amorphous Si3N4 with 4.3 NH2 and 4.3 NH per nm², reaction Mo(CO)6 → MoC6O6(NH2)* (in which the surface's Si-N bond parts, with what it took from the surface in brackets) at a full inhibitor layer of trichloro(propyl)silane (bound by Si(nPr)Cl3 + H* → SiC3H7Cl2* + HCl; 2.6 per nm²), 1.16 nm² cell by rev-vdW-DF2//r²SCAN+rVV10 (remark: not checked against measurements; its edge-sharing tetrahedra may be unusually reactive; one patch of a glass that a learned potential made; the slab has a lower form) -> reaction energy with the products still adsorbed, referenced to the separated reactants 1.53 eV
S at the Σ3 (111)[1-10] symmetric tilt grain boundary of bcc Mo, 1 solute atom per 0.69 nm² by r2SCAN meta-GGA (remark: not checked against measurements) -> solute energy at the most stable free-surface site on either side of the fracture, relative to substitutional solution in bulk Mo (negative = segregates) -4.32 eV